First-principles data

Formula, Space group, Case, Method, Remark, Isotropic ¹⁷⁷Hf hyperfine coupling a [MHz], Axial ¹⁷⁷Hf hyperfine coupling b (A∥ = a + 2b) [MHz]
monoclinic HfO2, #14, "S_O–Lu_Hf pair, charge 0, spin 1/2, on the O site with 3 Hf at a mean 2.08 Å, about C1 symmetry, nucleus: Hf with 6 O at 2.05 to 2.23 Å and 1 S at 2.44 Å, 2.44 Å from the atom with the most spin", DD-PBE0 on HSE06 geometries, this charge is never the stable one; the isotropic part lacks core polarization, 7.25, 2.86